First-principles data

r2SCAN meta-GGA run on N at the Σ9 (221)[1-10] symmetric tilt grain boundary in bcc Mo, one solute atom per 0.89 nm² (remark: not checked against measurements) finished: free-surface segregation energy from an interstitial site in bulk Mo (negative if bound) (solute left where the cleavage finds it) = -2.35 eV
r2SCAN meta-GGA run on O at the Mo/TaN coincidence phase boundary, (110) plane of Mo against the Ta-terminated (0001) plane of WC-type TaN, 1.05 nm² of interface per solute atom, surface cell ratio 15:14, relative rotation 0.4°, residual TaN strain 1.4% / -0.7% (remark: not checked against measurements; an idealized interface, with no sites tried inside the TaN; the host has moments that may be an artifact) finished: free-surface segregation energy from an interstitial site in bulk Mo (negative if bound) (solute on the Mo fracture surface) = -4.17 eV